anisotropic Eliashberg theory in PBEsol predicts that tetragonal CuZr4Ge (space group I422, #97) has a superconducting temperature by anisotropic Eliashberg theory of 4.1 K.
anisotropic Eliashberg theory in PBEsol gives rock-salt VC (space group Fm-3m) a superconducting temperature by anisotropic Eliashberg theory of 16.0 K. As measured, it has a superconducting temperature of 3.2 K (NaCl type, after C+ ion implantation).
anisotropic Eliashberg theory in PBEsol gives orthorhombic Zr2ScN3 (space group Immm, #71) a superconducting temperature by anisotropic Eliashberg theory of 2.2 K.
anisotropic Eliashberg theory in PBEsol predicts that CaYIn (space group P63/mmc) has a superconducting temperature by anisotropic Eliashberg theory of 0.0 K.
anisotropic Eliashberg theory in PBEsol gives cubic Pt (space group Fm-3m, #225) a superconducting temperature by anisotropic Eliashberg theory of 1.0 K. Measurements on it find a superconducting temperature of 0.0019 K (only powdered Pt superconducts).
anisotropic Eliashberg theory in PBEsol predicts that orthorhombic GaNiY2Ge5 (space group Amm2, #38) has a superconducting temperature by anisotropic Eliashberg theory of 1.2 K.
anisotropic Eliashberg theory in PBEsol gives orthorhombic Sc2SbO (space group Pmmn, #59) (remark: relaxed again into space group P4/nmm) a superconducting temperature by anisotropic Eliashberg theory of 0.2 K.
anisotropic Eliashberg theory in PBEsol gives tetragonal Pd4Ca2As3 (space group I-4m2, #119) a superconducting temperature by anisotropic Eliashberg theory of 2.1 K.